| formula | system | functional | remark | result |
|---|---|---|---|---|
| O/Al(100) with 6.3 O atoms nm⁻² adsorbed on the originally clean surface | reaction H2O(g) → O(surface) + H2(g), 1.27 nm² surface cell | r2SCAN+rVV10 | this method missed its lab check; a rebuilt layer, which a real surface needn't reach | mean energy of reaction for building up this coverage from zero -2.33 eV |
| H-terminated Si(100)-(2×1), one H per dimer atom, after substituting I for 6.8 H per nm² | reaction H(surface) + HI(g) → I(surface) + H2(g), 1.18 nm² surface cell | rev-vdW-DF2//r2SCAN+rVV10 | r2SCAN+rVV10 missed its lab check on metals | mean energy of reaction for building up this coverage from zero -0.79 eV; incremental reaction energy, averaged from 5.1 per nm² up to this coverage -0.51 eV |